First-principles data

## cluster of 2 Co atoms on Si(100)-(2×1) whose dimers each bear one NH2 group and one H atom, with the NH2 groups confined to one side of the row, putative ground state, reactive adsorption included
r2SCAN+rVV10 results
remark: an atom lies within the surface; it reacts with the surface, and a lower structure may well be missing
minimum Co-Co interatomic distance in the cluster: 2.63 angstrom
shortest bond length to surface N: 2.04 angstrom
cluster charge by Bader (QTAIM) partitioning: -0.46 e
net spin magnetization of the cluster by Hirshfeld partitioning: 1.8 Bohr magnetons
cluster adhesion energy referenced to the unrelaxed gas-phase cluster in its supported shape (positive means bound): 5.80 eV

## Co_4/ZrN(100) (clean surface), lowest in energy among the flat-lying isomers
r2SCAN+rVV10 results
minimum Co-Co interatomic distance in the cluster: 2.41 angstrom
shortest bond length to surface N: 1.92 angstrom
cluster charge by Bader (QTAIM) partitioning: -0.55 e
net spin magnetization of the cluster by Hirshfeld partitioning: 6.8 Bohr magnetons
cluster adhesion energy referenced to the unrelaxed gas-phase cluster in its supported shape (positive means bound): 7.61 eV

## supported Co_6 cluster on bare θ-TaN(0001), Ta-terminated, lowest in energy among the flat-lying isomers
PBEsol results
minimum Co-Co interatomic distance in the cluster: 2.48 angstrom
shortest bond length to surface Ta: 2.39 angstrom
cluster charge by Bader (QTAIM) partitioning: -2.61 e
net spin magnetization of the cluster by Hirshfeld partitioning: 5.7 Bohr magnetons
cluster adhesion energy referenced to the unrelaxed gas-phase cluster in its supported shape (positive means bound): 19.91 eV

## 3-atom Co cluster on bare W-terminated WC(0001), lowest in energy among the flat-lying isomers
r2SCAN+rVV10 results
minimum Co-Co interatomic distance in the cluster: 2.54 angstrom
shortest bond length to surface W: 2.44 angstrom
cluster charge by Bader (QTAIM) partitioning: -0.71 e
net spin magnetization of the cluster by Hirshfeld partitioning: 4.8 Bohr magnetons
cluster adhesion energy referenced to the unrelaxed gas-phase cluster in its supported shape (positive means bound): 9.49 eV

## Co_4 cluster on Ru(0001) with a 1/4 ML (2×2) O overlayer in hcp hollow sites, lowest in energy among the flat-lying isomers
r2SCAN+rVV10 results
remark: the slab's magnetism may be an artefact
minimum Co-Co interatomic distance in the cluster: 2.29 angstrom
shortest bond length to surface O: 1.95 angstrom
cluster charge by Bader (QTAIM) partitioning: 1.25 e
net spin magnetization of the cluster by Hirshfeld partitioning: 8.1 Bohr magnetons
cluster adhesion energy referenced to the unrelaxed gas-phase cluster in its supported shape (positive means bound): 8.94 eV

## adsorbed Co cluster of size n = 3 on Cu(100), lowest in energy among the flat-lying isomers
r2SCAN+rVV10 results
minimum Co-Co interatomic distance in the cluster: 2.39 angstrom
shortest bond length to surface Cu: 2.36 angstrom
cluster charge by Bader (QTAIM) partitioning: 0.32 e
net spin magnetization of the cluster by Hirshfeld partitioning: 6.3 Bohr magnetons
cluster adhesion energy referenced to the unrelaxed gas-phase cluster in its supported shape (positive means bound): 7.60 eV

## cluster of 4 Co atoms on a single layer of 1T-HfS2, lowest in energy among the flat-lying isomers
r2SCAN+rVV10 results
remark: the flat form isn't level
minimum Co-Co interatomic distance in the cluster: 2.30 angstrom
shortest bond length to surface S: 2.14 angstrom
cluster charge by Bader (QTAIM) partitioning: 0.74 e
net spin magnetization of the cluster by Hirshfeld partitioning: 4.7 Bohr magnetons
cluster adhesion energy referenced to the unrelaxed gas-phase cluster in its supported shape (positive means bound): 8.24 eV

## 3-atom Co cluster on TiN(111) terminated by a complete NH layer at the positions of the next N layer, lowest in energy among the flat-lying isomers
r2SCAN+rVV10 results
remark: an idealized termination
minimum Co-Co interatomic distance in the cluster: 2.47 angstrom
shortest bond length to surface N: 1.87 angstrom
cluster charge by Bader (QTAIM) partitioning: 1.16 e
net spin magnetization of the cluster by Hirshfeld partitioning: 0.0 Bohr magnetons
cluster adhesion energy referenced to the unrelaxed gas-phase cluster in its supported shape (positive means bound): 5.94 eV

## Co_4 cluster supported on a WS2 monolayer, lowest in energy among the flat-lying isomers
r2SCAN+rVV10 results
minimum Co-Co interatomic distance in the cluster: 2.69 angstrom
shortest bond length to surface S: 1.98 angstrom
cluster charge by Bader (QTAIM) partitioning: 1.55 e
net spin magnetization of the cluster by Hirshfeld partitioning: 4.3 Bohr magnetons
cluster adhesion energy referenced to the unrelaxed gas-phase cluster in its supported shape (positive means bound): 5.10 eV

## Co_5/MgO(100) (clean surface), energetically best mounded or standing shape
r2SCAN+rVV10 results
minimum Co-Co interatomic distance in the cluster: 2.25 angstrom
shortest bond length to surface O: 2.01 angstrom
cluster charge by Bader (QTAIM) partitioning: -0.30 e
net spin magnetization of the cluster by Hirshfeld partitioning: 10.7 Bohr magnetons
cluster adhesion energy referenced to the unrelaxed gas-phase cluster in its supported shape (positive means bound): 4.08 eV

## Co_6 cluster supported on a WSe2 monolayer, lowest in energy among the flat-lying isomers
r2SCAN+rVV10 results
minimum Co-Co interatomic distance in the cluster: 2.35 angstrom
shortest bond length to surface Se: 2.41 angstrom
cluster charge by Bader (QTAIM) partitioning: 0.69 e
net spin magnetization of the cluster by Hirshfeld partitioning: 12.0 Bohr magnetons
cluster adhesion energy referenced to the unrelaxed gas-phase cluster in its supported shape (positive means bound): 3.58 eV

## Co_4/TiC(100) (clean surface), energetically best mounded or standing shape
r2SCAN+rVV10 results
minimum Co-Co interatomic distance in the cluster: 2.28 angstrom
shortest bond length to surface C: 1.80 angstrom
cluster charge by Bader (QTAIM) partitioning: 0.40 e
net spin magnetization of the cluster by Hirshfeld partitioning: 7.5 Bohr magnetons
cluster adhesion energy referenced to the unrelaxed gas-phase cluster in its supported shape (positive means bound): 7.51 eV